We ran PBE0-D3(BJ)//ωB97X-D3(BJ) on the gas-phase electron-impact dissociative ionization SiFCl3 + e⁻ → F⁺ + SiCl3 + 2e⁻ (remark: not checked against measurements) and found that its thermochemical threshold energy at 0 K is 23.76 eV.